K4Ru2OBr10 in I4/mmm by r²SCAN+rVV10 → unsigned quadrupole coupling constant (QCC) of O 0.953 MHz, highest NQR transition frequency for O 0.286 MHz
MgMnCl₄ in R-3m by r²SCAN+U+rVV10 → unsigned quadrupole coupling constant (QCC) of Mn 4.49 MHz, highest NQR transition frequency for Mn 1.35 MHz
NiMnTeS in R3m by r²SCAN+rVV10 → unsigned quadrupole coupling constant (QCC) of S 3.94 MHz, highest NQR transition frequency for S 1.97 MHz
SrCu₂SiS₄ in I222 by r²SCAN → unsigned quadrupole coupling constant (QCC) of S 15.6 MHz, highest NQR transition frequency for S 8.33 MHz